DFT results

Within HSE06 on r2SCAN+rVV10 geometries, hexagonal 2H-MoSe2 (P63/mmc) with Se sites 2.08% occupied by Sb (6.7×10²⁰ dopants/cm³) (neutral dopants periodically arranged in the layered bulk, cell fixed to the undoped r2SCAN+rVV10 one, spin-orbit interaction omitted) (remark: not checked against measurements) is found to have a conduction valley energy at k = K + 0.25(H − K) relative to the CBM in the undoped host of 0.170 eV, a shift on doping of the conduction valley located 0.25 of the way from K to H relative to the conduction band minimum of 0.019 eV, a K valley depth below the valence band maximum (undoped host) of 0.272 eV and a change in the K-point valence valley depth below the VBM due to doping of -0.051 eV.